Simulation summary

- otherwise H-capped (0001̄) surface of the 4H polytype of SiC, reaction H(g) + F* → HF(g) (abstraction by a radical) at a surface C atom, a neighbouring C bears H, 0.98 nm² cell: r²SCAN+rVV10 (remark: not checked against measurements) initial-state adsorption energy ΔE_ads (negative if energetically favourable) -0.08 eV, reaction energy from separated reactants to separated products -1.64 eV, energy of the adsorbed products relative to the separated reactants, prior to desorption -2.10 eV, desorption energy of the gas-phase product 0.46 eV